Simulation summary

crystal	space group	system	method	remark	hole effective mass (harmonic mean over directions) [m_e]
monoclinic Y$_{2}$O$_{3}$	-	-	DFT (PBEsol)	doubtful	1.264
Pb$_{5}$S$_{2}$I$_{6}$	C2/m	-	rVV10	-	0.802
ordered In$_{0.5}$Ga$_{0.5}$Se	C2/m	atomically thin sheet, number of layers: 2	rev-vdW-DF2	-	2.645
InCaClBr$_{2}$	Cmcm	-	DFT (LDA)	-	1.357